First-principles data

## Ta2N (P-31m), bound P–vacancy pair, with the vacancy on the Ta site,, P with 5 Ta and 1 N neighbors, host N shifted to off-lattice positions
r2SCAN results
shortest P-Ta distance: 2.35 Å
shortest P-N distance: 2.85 Å
distance of P from the nearest ideal N site (a vacated one): 0.60 Å
distance of P from the nearest vacated Ta site: 1.6 Å